First-principles data

crystal  space group  case  method  remark  surface energy [J/m²]
CsAu5Sn4  P-3m1  (0001) facet, another cut of the same face  PBE  -  0.36
KPdPtGe2  I4mm  (001) surface, another cut  r²SCAN+rVV10  -  0.73
MgCu2-type HfMo2  -  (111) facet  PBE  -  2.80
Hf5Pt19  P-62m  (11-20) facet  r2SCAN  -  1.93
Lu2Y6N7  Fm-3m  (100) surface  r²SCAN+rVV10  -  1.29
NaLiPtSn  F-43m  (111) facet  r2SCAN  -  0.47
Hf2CuSb3  P-4m2  (001) surface  r²SCAN+rVV10  -  0.92
BaLa4Sb2  P4/mmm  (001) surface  PBE  -  0.34
LaAuAl3  I4mm  (110) facet  PBE  -  1.24
WFeP  Pnma  (012) facet  r2SCAN  -  2.04
Pt2Ga  Fm-3m  (210) facet, another cut of the same face  PBE  -  1.54
GeNbS  P4/nmm  (111) facet  r²SCAN+rVV10  -  0.76
hexagonal YbCu5  -  (10-10) facet  r2SCAN  -  1.37
CaNiAl4Si2  P-3m1  (10-10) surface, no spin  r2SCAN  -  1.19
MgAuSb  P4/nmm  (001) facet  r²SCAN+rVV10  -  0.66
CrIr  Pmma  (001) facet, spin-restricted  r2SCAN  -  2.65
CsBePS4  I-4  (110) facet  r²SCAN+rVV10  -  0.28
BaTh3Ir2Pt2  Pmmn  (001) facet  r²SCAN+rVV10  -  0.35
half-Heusler FeTiTe  -  (111) facet, spin-restricted  r²SCAN+rVV10  may be polar  1.92
hexagonal Mg2Ni  -  (10-11) facet, spin-restricted  r2SCAN  -  1.20
β-MgSO4  -  (111) facet  r2SCAN  -  0.70
LuTeBr  Pmmn  (001) surface  r²SCAN+D4  -  0.08
LaIrAs  I41md  (110) surface  r²SCAN+rVV10  -  1.29
HT-TiPtGe  Pnma  (210) surface  r2SCAN  -  1.50